Simulation summary

According to DD-r2SCAN, Ta on Hf's site in monoclinic HfO2 (P21/c) (in its lowest form at each charge) (remark: not checked against measurements) has a minimum eigenvalue of the elastic dipole tensor P(q = +1), electron chemical potential at the VBM (positive for a defect that expands the host) of -8.7 eV, an intermediate principal double-force moment of the defect (elastic dipole, positive = expansive), charge +1, Fermi level at the top of the valence band of -4.3 eV and a P_1 in the +1 charge state for E_F = E_v (elastic dipole principal values ordered P_1 ≥ P_2 ≥ P_3, positive for dilatation of the crystal) of -3.3 eV.
According to r²SCAN, N on O's site next to interstitial H in wurtzite ZnO (P63mc) (in its lowest form at each charge) (remark: not checked against measurements) has a lowest principal value of the force dipole tensor at defect charge q = 0 (positive when it dilates the crystal) of -0.3 eV, a median of the three elastic dipole tensor eigenvalues for the defect with charge 0 (positive when the crystal tends to expand) of 3.7 eV and a maximum eigenvalue of the elastic dipole tensor P_ij for q = 0 (positive = expansive) of 4.4 eV.
According to r²SCAN, a Vac_La center in rhombohedral lanthanum aluminium oxide (in its lowest form at each charge) (remark: rough, as the host's stress is far from linear; not checked against measurements) has a minimum eigenvalue of the elastic dipole tensor P(q = -3), electron chemical potential at the VBM (positive for a defect that expands the host) of -2.0 eV, an intermediate principal double-force moment of the defect (elastic dipole, positive = expansive), charge -3, Fermi level at the top of the valence band of -2.0 eV and a P_1 in the -3 charge state for E_F = E_v (elastic dipole principal values ordered P_1 ≥ P_2 ≥ P_3, positive for dilatation of the crystal) of 3.3 eV.
According to DD-r2SCAN, interstitial H next to interstitial H in diamond cubic Si (Fd-3m) (in its lowest form at each charge) has a lowest principal value of the force dipole tensor at defect charge q = 0 (positive when it dilates the crystal) of 2.8 eV, a median of the three elastic dipole tensor eigenvalues for the defect with charge 0 (positive when the crystal tends to expand) of 3.3 eV and a maximum eigenvalue of the elastic dipole tensor P_ij for q = 0 (positive = expansive) of 3.3 eV.
According to DD-r2SCAN, a S_O center in monoclinic HfZrO4 (hafnium zirconate) (Pc, #7) (an ordered alloy, in its lowest form at each charge) (remark: the supercell may bias an open shell's anisotropy; not checked against measurements) has a minimum eigenvalue of the elastic dipole tensor P(q = -1), electron chemical potential at the VBM (positive for a defect that expands the host) of 6.8 eV, an intermediate principal double-force moment of the defect (elastic dipole, positive = expansive), charge -1, Fermi level at the top of the valence band of 17.8 eV and a P_1 in the -1 charge state for E_F = E_v (elastic dipole principal values ordered P_1 ≥ P_2 ≥ P_3, positive for dilatation of the crystal) of 27.3 eV.
At the RPBE level, a nearest-neighbor In_Ir–Vac_Ir pair in fcc iridium (in the lowest form on its migration path) (remark: the same calculation in PBEsol missed its lab check) shows a P_min, lowest principal value of the elastic dipole tensor P_ij (P > 0 for expansion) of -3.4 eV, a median of the three elastic dipole tensor eigenvalues (positive when the crystal tends to expand) of 0.6 eV and a highest principal component of the elastic dipole tensor, P_max (positive for expansion of the host) of 2.4 eV.
At the r²SCAN level, a nearest-neighbor F_O–Mg_In pair in c-diindium trioxide (in its lowest form at each charge) (remark: not checked against measurements) shows a lowest principal value of the force dipole tensor at defect charge q = 0 (positive when it dilates the crystal) of -4.6 eV, a median of the three elastic dipole tensor eigenvalues for the defect with charge 0 (positive when the crystal tends to expand) of -3.9 eV and a maximum eigenvalue of the elastic dipole tensor P_ij for q = 0 (positive = expansive) of -3.3 eV.
According to PBEsol, a Zn_i center in 2H-aluminium nitride (in the lowest form on its migration path) (remark: a rival form or path lies close; not checked against measurements) has a lowest principal value of the force dipole tensor at defect charge q = 0 (positive when it dilates the crystal) of 12.4 eV, a median of the three elastic dipole tensor eigenvalues for the defect with charge 0 (positive when the crystal tends to expand) of 18.9 eV and a maximum eigenvalue of the elastic dipole tensor P_ij for q = 0 (positive = expansive) of 31.6 eV.